Simulation summary

barium indium nitride Ba$_6$In$_5$N in R$\bar{3}$c, rhombohedral, (0001) surface plane, outermost layer a half layer of N, subsurface In | r²SCAN | surface energy per unit area: 0.6 J m-2
Sr$_2$Al intermetallic in C2/m, monoclinic, (20$\bar{1}$) surface plane, outermost layer Sr, subsurface Sr | r²SCAN | surface energy per unit area: 0.4 J m-2